First-principles data

[r²SCAN] As1 Ga1 Se1 (space group Pbam): shear modulus = 11 GPa, Young's modulus = 27 GPa
[r²SCAN] Ge5 Pt3 (space group C2/m): energy of formation = -0.34 eV per atom
[r²SCAN+rVV10] La1 Nb1 S6 Sc2 (space group R3̄m): density = 3.98 g/cm³, energy above competing phases = 338 meV/atom, cohesive energy = 5.57 eV/atom
[r²SCAN] CaRuSb2Te6 (space group Pm): volume = 33.7 Å³ per atom
[r²SCAN] Ag1 Co1 Mo1 Si1 V1 Zn1 (space group P1): energy of formation = -0.22 eV per atom
[r²SCAN+rVV10] La2 Te4 V1 (space group P2₁/c): theoretical least direct gap = 1.13 eV
[r²SCAN] Cd5 K1 Ti1 (space group P1): net moment = 0.00 μB per atom
[r²SCAN] Cu2 Ge2 Rh1 Si2 Ti2 (space group P4/nmm): energy of formation = -0.47 eV per atom
[r²SCAN] W2GeSi3 (space group Pmma), (100) surface: surface energy = 2.24 J/m²
[r²SCAN] F12 N2 S3 Sb2 (space group C2): net moment = 0.00 μB per atom
[r²SCAN] B2 C1 Gd1 (space group R3̄m) (remark: the magnetic order is undecided): largest atomic moment = 6.95 μB, magnetisation = 0.00 T, size of the spin polarisation at Fermi level = 0.00 %, lead of parallel spins over the best other order = -9 meV per magnetic atom
[r²SCAN+rVV10] InTe2 (space group Pmma): density = 5.77 g/cm³, energy above competing phases = 21 meV/atom, cohesive energy = 2.89 eV/atom
[r²SCAN] Cu1 N3 Zr2 (space group Immm): density = 6.59 g/cm³, energy above competing phases = 100 meV/atom, cohesive energy = 6.25 eV/atom
[G0W0 from r²SCAN] Ba1 Nb1 O4 Rb1 (space group P2₁2₁2₁): theoretical excess of the least direct gap over the band gap by G0W0, before the exciton = 0.00 eV
[r²SCAN] B2 P2 Zr1 (space group P6̄m2): density = 4.38 g/cm³, energy above competing phases = 570 meV/atom, cohesive energy = 5.29 eV/atom, states at Fermi level = 0.14 per eV per atom
[r²SCAN+rVV10] Zn3TeSe2 (space group Imm2): bulk modulus = 62 GPa
[r²SCAN] Li1 Pt1 Sn2 (space group P3̄m1), spin polarization neglected: energy of formation = -0.37 eV per atom
[r²SCAN] Ge1 Mn1 Sr1 (space group P4/nmm): largest atomic moment = 3.90 μB, magnetisation = 0.00 T, size of the spin polarisation at Fermi level = 0.00 %, lead of parallel spins over the best other order = -201 meV per magnetic atom
[r²SCAN] B12 H9 Mg1 (space group C2/m): energy of formation = -0.27 eV per atom
[r²SCAN+rVV10] Ga1 Sb2 Sc1 (space group R3m): energy of formation = -0.46 eV per atom
[r²SCAN+rVV10] Ag1 Cd2 Te3 Tl1 (space group P6₃/mmc): energy of formation = -0.32 eV per atom
[r²SCAN] Mn5 Sc2 (space group Cm) (remark: the magnetic order is undecided): net moment = 0.00 μB per atom
[r²SCAN with spin-orbit coupling, self-consistent] cementite-type tricobalt carbide: self-consistent anisotropy constant K in r2SCAN = 0.60 MJ/m³, self-consistent anisotropy energy per magnetic atom in r2SCAN = 0.045 meV
[r²SCAN] Be1 Co4 Si8 (space group Cmmm): density = 5.09 g/cm³, cohesive energy = 4.91 eV/atom, states at Fermi level = 0.179 per eV per atom